[PBE] ordered In0.1Ga0.1Al0.8Sb (No. 8): CBM effective mass = 0.07 m_e
[SevenNet-l3i5 (machine-learned potential)] ordered In0.5Ga0.5Se (No. 23): ΔHf = -0.44 eV per atom